DFT results

MACE-MPA-0 (machine-learned potential) predicts that KAlSiO4 (I-4, no. 82) has an elastic constant C44 of 5.47 GPa and a Poisson's ratio (Hill average) of 0.352. PET-OMAD-S (machine-learned potential) predicts that CaCu2SiS4 (I-42m) has an elastic constant C44 of 24.52 GPa, a Poisson's ratio (Hill average) of 0.387, a longitudinal speed of sound in a polycrystal of 4.896 km/s, a transverse speed of sound in a polycrystal of 2.099 km/s and an elastic Debye temperature of 264.8 K. PBEsol gives SnPbSi6 (P-42m, no. 111) an elastic constant C44 of 51.31 GPa, a Poisson's ratio (Hill average) of 0.257, a longitudinal speed of sound in a polycrystal of 5.418 km/s, a transverse speed of sound in a polycrystal of 3.100 km/s and an elastic Debye temperature of 357.2 K. SevenNet-l3i5 (machine-learned potential) gives CuZn2BS4 (I-4, no. 82) an elastic constant C44 of 46.15 GPa, a highest zone-centre vibration of the computed cell of 575.0 cm⁻¹, a Poisson's ratio (Hill average) of 0.310, a longitudinal speed of sound in a polycrystal of 5.496 km/s, a transverse speed of sound in a polycrystal of 2.883 km/s and an elastic Debye temperature of 372.4 K. MACE-MPA-0 (machine-learned potential) predicts that BeOsSi (I4mm) has an elastic constant C44 of 172.4 GPa, a Poisson's ratio (Hill average) of 0.261, a longitudinal speed of sound in a polycrystal of 6.611 km/s, a transverse speed of sound in a polycrystal of 3.761 km/s and an elastic Debye temperature of 554.0 K. PET-OMat-S (machine-learned potential) predicts that V7Re (I4/mmm) has an elastic constant C44 of 16.11 GPa, a Poisson's ratio (Hill average) of 0.426, a longitudinal speed of sound in a polycrystal of 5.299 km/s, a transverse speed of sound in a polycrystal of 1.907 km/s and an elastic Debye temperature of 270.5 K. PET-MAD-S 1.6 (machine-learned potential) gives BeZn3S3Te (P3m1, no. 156) an elastic constant C44 of 27.84 GPa, a Poisson's ratio (Hill average) of 0.297, a longitudinal speed of sound in a polycrystal of 5.050 km/s, a transverse speed of sound in a polycrystal of 2.715 km/s and an elastic Debye temperature of 330.4 K. PET-OMat-S (machine-learned potential) predicts that Hf3VC2Si2 (P3m1, no. 156) has an elastic constant C44 of 135.1 GPa, a Poisson's ratio (Hill average) of 0.242, a longitudinal speed of sound in a polycrystal of 5.641 km/s, a transverse speed of sound in a polycrystal of 3.293 km/s and an elastic Debye temperature of 445.5 K.